Within SevenNet-l3i5 (machine-learned potential), a Ca2AsH(1 0 0) slab in P4/nmm (8.7 Å thick layer) is found to have a surface formation energy of 0.46 J/m2.
a Ca2PN3(0 0 1) slab in Cmce (11.2 Å thick layer) was studied in TM (remark: doubtful: it includes the strain energy of another functional's geometry), where its surface formation energy equals 1.35 J/m2.
Within DFT (PBEsol), a Rh2NiZn3(10-10) slab in P-3m1 (3.6 Å thick layer) is found to have a surface formation energy of 2.14 J/m2.
Within r2SCAN+rVV10, the (110) surface of MoNiCu2 in P4mm (9.1 Å film) is found to have a surface formation energy of 2.67 J/m2.
The (10-10) surface of Pt8Ag in P-31m (8.3 Å film) was studied in DFT (r2SCAN), where its surface formation energy equals 2.16 J/m2.
The (100) surface of Sr4SbTe2Cl in I4/mmm (13.0 Å film) was studied in hybrid DFT (HSE06), where its surface formation energy equals 0.31 J/m2.
Within DFT (PBEsol), a Rh3Sn(1 0 0) slab in I4/mmm (4.0 Å thick layer) is found to have a surface formation energy of 2.03 J/m2.
Within DFT (PBEsol), the (010) surface of Pb3S2Se in Immm (12.0 Å film) is found to have a surface formation energy of 0.22 J/m2.
Within MACE-MPA-0 (machine-learned potential), the (100) surface of Cu3In in I4/mmm (3.8 Å film) is found to have a surface formation energy of 0.96 J/m2.
a Hf2WTiC4(11-20) slab in R3m (6.3 Å thick layer) was studied in DFT (r2SCAN), where its surface formation energy equals 3.33 J/m2.
a NaBaAgSnSe4(1 0 0) slab in I-4 (14.8 Å thick layer) was studied in mBEEF (remark: doubtful: it includes the strain energy of another functional's geometry), where its surface formation energy equals 0.23 J/m2.
Within hybrid DFT (HSE06), a Cu2AlTeSe2(1 0 0) slab in Cmc2_1 (17.7 Å thick layer) (remark: doubtful: it includes the strain energy of another functional's geometry) is found to have a surface formation energy of 0.25 J/m2.
The (100) surface of RbLiZnO2 in C2/m (14.3 Å film) was studied in hybrid DFT (HSE06), where its surface formation energy equals 0.53 J/m2.
The (11-20) surface of HfZrPd4In2 in P-6m2 (8.9 Å film) was studied in PET-MAD-S 1.6 (machine-learned potential), where its surface formation energy equals 1.59 J/m2.
a SrNiGe2(1 0 0) slab in Cmmm (8.3 Å thick layer) was studied in DFT (r2SCAN) (remark: doubtful: the cells may differ in a second way, such as a distortion that only some of them made, so their differences needn't come from the stated change), where its surface formation energy equals 0.87 J/m2.
The (010) surface of Cd5SSe2Te2 in Cm (4.4 Å film) was studied in hybrid DFT (HSE06), where its surface formation energy equals 0.22 J/m2.
Within r2SCAN+SOC, the (001) surface of ZrGa2Al3 in C2/c (7.8 Å film) is found to have a surface formation energy of 0.79 J/m2.
The (110) surface of MgHfZrZn in P4mm (8.7 Å film) was studied in PET-OMat-S (machine-learned potential), where its surface formation energy equals 1.33 J/m2.
Within r2SCAN+SOC, a Rh8Pt(1 1 0) slab in I4/mmm (11.4 Å thick layer) (remark: doubtful: it includes the strain energy of another functional's geometry) is found to have a surface formation energy of 2.68 J/m2.
Within DFT (PBEsol), a ZnVO3(0 1 0) slab in Cmcm (20.3 Å thick layer) is found to have a surface formation energy of 0.75 J/m2.
a Ca2GeP2(1 0 0) slab in Cmc2_1 (7.6 Å thick layer) was studied in DFT (PBEsol), where its surface formation energy equals 0.81 J/m2.
a ZrRuCoGa(1 1 0) slab in F-43m (6.5 Å thick layer) was studied in PET-OMat-S (machine-learned potential), where its surface formation energy equals 1.84 J/m2.
The (100) surface of TiW3N4 in Imm2 (5.7 Å film) was studied in r2SCAN+D3(BJ), where its surface formation energy equals 3.07 J/m2.
Within optB88-vdW, a TaVB4(11-20) slab in P6/mmm (7.6 Å thick layer) (remark: doubtful: it includes the strain energy of another functional's geometry) is found to have a surface formation energy of 2.87 J/m2.